DFT results

Task: estimate the r2SCAN+rVV10 result for AlMe3 adsorbed on bare zinc-blende ZnS(110) (associative (non-dissociative) adsorption at 0.82 nm⁻²).
Answer: shortest bond from adsorbate Al to surface Zn 2.80 Å, shortest bond from adsorbate Al to surface S 2.35 Å, shortest bond from adsorbate C to surface Zn 2.28 Å and largest change in Al-C bond length on adsorption 0.091 Å